crystal & case & theory & electronic DOS in a window of about ±0.2 eV centered on the Fermi energy [states/eV per atom] \\
\hline
Au1 Sn4 & (001) slab, approx. thickness 10 Å, Ag instead of the outermost Sn & optB86b-vdW & 0.458 \\